Formula	System	Theory	Remark	log10 of the gas-surface reaction rate in s⁻¹ per free site at a reactant gas pressure of 1 Torr and 100 °C	log10 of the gas-surface reaction rate in s⁻¹ per free site at a reactant gas pressure of 1 Torr and 200 °C	log10 of the gas-surface reaction rate in s⁻¹ per free site at a reactant gas pressure of 1 Torr and 300 °C	log10 of the gas-surface reaction rate in s⁻¹ per free site at a reactant gas pressure of 1 Torr and 400 °C
α-cristobalite SiO$_{2}$(101) terminated by 4.9 non-geminal single silanol groups per nm²	reaction Ni(CO)4 → Ni(CO)3* + CO (neutral ligand's displacement), slab model with a 1.63 nm² lateral cell	transition-state theory on RPBE//r2SCAN+rVV10	not checked against measurements	-17.1	-12.9	-10.1	-8.2